First-principles data

Ta2Mo2CN3 [Pm] by MACE-MPA-0 (machine-learned potential) (remark: without LO-TO splitting) -> highest-frequency Γ mode without LO–TO splitting 576 cm⁻¹